[DFT (PBEsol)] antiperovskite La3InO [Pm-3m], +0.75% uniaxial strain along [110]: density of states N(E) averaged over approximately EF ± 0.2 eV = 0.622 states/eV per atom, energy relative to the unstrained structure = 0.451 meV per atom, axial stress under uniaxial loading (tensile positive) = 0.742 GPa
[hybrid DFT (HSE06)] Cd5CoLa [P4/mmm], in the LaCoIn5 lattice (remark: doubtful: the cells may be in different spin or electronic states, so their differences needn't come from the stated change): density of states N(E) averaged over approximately EF ± 0.2 eV = 0.662 states/eV per atom, spin polarization around the Fermi energy = -5.65 %, max. atomic spin moment ms = 2.185 μ_B
[SCAN+rVV10] SnGaMg2 [I4/mmm], in the Mg2AlSn lattice: density of states N(E) averaged over approximately EF ± 0.2 eV = 0.395 states/eV per atom, ⟨vF⟩ = 13.22 10⁵ m/s
[WC] PdBaGe2 [R-3m]: density of states N(E) averaged over approximately EF ± 0.2 eV = 0.362 states/eV per atom, ⟨vF⟩ = 5.600 10⁵ m/s